Computed values

formula	case	method	remark	result
CH2* + NH2* formation from CH2NH2* on the (210) plane of HfSi with a terminating Si layer (unit cell edges b < c < a)	-	harmonic transition-state theory on RPBE//rev-vdW-DF2	-	log10 of the forward rate constant in s⁻¹ at 200 °C 4.3; log10 of the forward rate constant in s⁻¹ at 300 °C 5.9; log10 of the forward rate constant in s⁻¹ at 400 °C 7.1; log10 kb (s⁻¹ per site, unit coverages) at 300 °C -0.3
surface reaction Ru(C2H5)(CO)2_ads → Ru(CO)2_ads + C2H5_ads over Ru(10-11)	-	harmonic transition-state theory on rev-vdW-DF2	this method missed its lab check on barriers; the barrier may be far too high, as the path may not begin at the reactant's lowest pose	log10 of the forward rate constant in s⁻¹ at 200 °C 8.1; log10 of the forward rate constant in s⁻¹ at 300 °C 9.1; log10 of the forward rate constant in s⁻¹ at 400 °C 9.8; log10 kb (s⁻¹ per site, unit coverages) at 300 °C 6.5
the reaction CF2O* → CF2* + O* on Rh(111)	-	harmonic transition-state theory on rev-vdW-DF2	this method missed its lab check on barriers	log10 of the forward rate constant in s⁻¹ at 200 °C 3.2; log10 of the forward rate constant in s⁻¹ at 300 °C 5.0; log10 of the forward rate constant in s⁻¹ at 400 °C 6.2; log10 kb (s⁻¹ per site, unit coverages) at 300 °C 3.7; common logarithm of the reaction probability per molecule striking the surface from the gas at 300 °C -7.4
reaction MoO2(acac)2* + O* → MoO2(acac)* + CH3C(O)2CHC(CH3)O* on Mo(321)	acac: acetylacetonate	harmonic transition-state theory on r2SCAN+rVV10//rev-vdW-DF2	the same calculation in rev-vdW-DF2 missed its lab check on barriers; the barrier may be far too high, as the path may not begin at the reactant's lowest pose; only an estimate, as no saddle converged	base-10 logarithm of the per-site forward rate constant in s⁻¹ at 200 °C and unit coverages -13.7; base-10 logarithm of the per-site forward rate constant in s⁻¹ at 300 °C and unit coverages -9.1; base-10 logarithm of the per-site forward rate constant in s⁻¹ at 400 °C and unit coverages -5.9; log10 kb (s⁻¹ per site, unit coverages) at 300 °C -17.2
surface reaction Si(CH3)3_ads → Si(CH3)2_ads + CH3_ads over Cu(111)	-	harmonic transition-state theory on r2SCAN+rVV10//rev-vdW-DF2	the same calculation in rev-vdW-DF2 missed its lab check on barriers; only an estimate, as no saddle converged	log10 of the forward rate constant in s⁻¹ at 200 °C 1.7; log10 of the forward rate constant in s⁻¹ at 300 °C 3.7; log10 of the forward rate constant in s⁻¹ at 400 °C 5.0; log10 kb (s⁻¹ per site, unit coverages) at 300 °C 8.7
CoH(PF3)* fragmentation step giving CoH* + PF3* on a CoSi(100) slab with an Co/Si mixed termination	-	harmonic transition-state theory on optB88-vdW//rev-vdW-DF2	the same calculation in rev-vdW-DF2 missed its lab check on barriers; no saddle, as the path falls straight to the products	log10 of the forward rate constant in s⁻¹ at 200 °C 11.9; log10 of the forward rate constant in s⁻¹ at 300 °C 12.0; log10 of the forward rate constant in s⁻¹ at 400 °C 12.0; log10 kb (s⁻¹ per site, unit coverages) at 300 °C 12.1
O2_ads → 2 O_ads on MoSi2(112) (tetragonal, Si-terminated, O precoverage 12.1 nm⁻²)	1.24 nm² surface supercell	harmonic transition-state theory on r2SCAN+rVV10//rev-vdW-DF2	the same calculation in rev-vdW-DF2 missed its lab check on clean surfaces' barriers; the surface itself rearranges; it may split as it lands; the layer has a lower arrangement that the search missed; the layer rearranges into a higher form than its reference, and a lower one may exist; may include a further rebuilding of the surface; the path may rise further; only an estimate, as no saddle converged	log10 of the forward rate constant in s⁻¹ at 200 °C 5.3; log10 of the forward rate constant in s⁻¹ at 300 °C 6.7; log10 of the forward rate constant in s⁻¹ at 400 °C 7.7
*CH3O → *CH3 + *O on NiSi2(111) (Si-terminated)	-	harmonic transition-state theory on r2SCAN+rVV10//rev-vdW-DF2	the same calculation in rev-vdW-DF2 missed its lab check on barriers	log10 of the forward rate constant in s⁻¹ at 200 °C -12.3; log10 of the forward rate constant in s⁻¹ at 300 °C -7.8; log10 of the forward rate constant in s⁻¹ at 400 °C -4.6; log10 kb (s⁻¹ per site, unit coverages) at 300 °C -10.3
TiI4(ads) + AlCl2(ads) → AlCl2I(ads) + TiI3(ads) on Al-terminated γ-TiAl(110)	-	harmonic transition-state theory on optB88-vdW//rev-vdW-DF2	the same calculation in rev-vdW-DF2 missed its lab check on barriers; an adsorbed state has a lower form, perhaps behind a barrier; DFT didn't follow the whole path	base-10 logarithm of the per-site forward rate constant in s⁻¹ at 200 °C and unit coverages 11.0; base-10 logarithm of the per-site forward rate constant in s⁻¹ at 300 °C and unit coverages 11.2; base-10 logarithm of the per-site forward rate constant in s⁻¹ at 400 °C and unit coverages 11.3
reaction Zr(N(CH3)2)* + H* → Zr* + HN(CH3)2* on Si-terminated ZrSi2(021) (axes c < a < b)	-	harmonic transition-state theory on optB88-vdW//rev-vdW-DF2	the same calculation in rev-vdW-DF2 missed its lab check on barriers	base-10 logarithm of the per-site forward rate constant in s⁻¹ at 200 °C and unit coverages -11.6; base-10 logarithm of the per-site forward rate constant in s⁻¹ at 300 °C and unit coverages -7.5; base-10 logarithm of the per-site forward rate constant in s⁻¹ at 400 °C and unit coverages -4.6; log10 kb (s⁻¹ per site, unit coverages) at 300 °C 4.7
SiCl3I* → SiCl3* + I* on the Si-terminated C54-TiSi2(111) surface	-	harmonic transition-state theory on optB88-vdW//rev-vdW-DF2	the same calculation in rev-vdW-DF2 missed its lab check on barriers	log10 of the forward rate constant in s⁻¹ at 200 °C 9.8; log10 of the forward rate constant in s⁻¹ at 300 °C 10.3; log10 of the forward rate constant in s⁻¹ at 400 °C 10.6; log10 kb (s⁻¹ per site, unit coverages) at 300 °C 0.8; common logarithm of the reaction probability per molecule striking the surface from the gas at 300 °C -1.8
*Ru(CO)4 → *Ru(CO)3 + *CO on the Al-terminated (100) facet of RuAl	-	harmonic transition-state theory on RPBE//rev-vdW-DF2	it probably has a faster way to split	log10 of the forward rate constant in s⁻¹ at 200 °C 12.2; log10 of the forward rate constant in s⁻¹ at 300 °C 12.2; log10 of the forward rate constant in s⁻¹ at 400 °C 12.3; log10 kb (s⁻¹ per site, unit coverages) at 300 °C 4.6; common logarithm of the reaction probability per molecule striking the surface from the gas at 300 °C 0.0